First-principles data

A neutral Co vacancy (V_Co) in rhombohedral RhCo2Al4 in No. 166 (28 atoms per supercell, pure elements as reference) was studied in PBEsol, where its defect formation energy equals 0.87 eV. trigonal TlSbTeO6 in No. 149 was studied in PBEsol, where its effective mass of electrons equals 0.36 mₑ. rhombohedral Ti3W3Al2(10-10) in No. 155 (slab thickness = 4.1 Å) was studied in r²SCAN, where its work function equals 3.83 eV. Within LDA, the (100) surface of RhCo2Ni in I4/mmm (7.1 Å film) is found to have a density of electronic states g(E) within roughly 0.2 eV on either side of the Fermi level of 1.512 states/eV per atom, a spin polarization near EF of -55.62 % and a largest on-site spin moment of 1.878 μB. Within rVV10, an atomically thin sheet of monoclinic Ti2Pt3Se10 in No. 12 (1 ML) is found to have a theoretical energy band gap of 0.20 eV. monoclinic In2BiO5 in No. 15 was studied in HSE06 (remark: doubtful: it includes the strain energy of another functional's geometry), where its formation enthalpy equals -1.24 eV/atom. Within r²SCAN, a K substitutional on Ba (K_Ba) (site 2 of 2) in orthorhombic Ba4CoTaO8 in No. 65 (1 of 12 replaced) is found to have a total magnetic moment per cell of 11 μB and a largest on-site spin moment of 3.003 μB. A neutral Zn vacancy (V_Zn) in tetragonal Cd2ZnSeTe2 in No. 119 (supercell of 30 atoms) was studied in HSE06, where its theoretical widest gap in the density of states around EF equals 1.483 eV and its theoretical HOMO-LUMO energy gap ΔEHL equals 0.000 eV.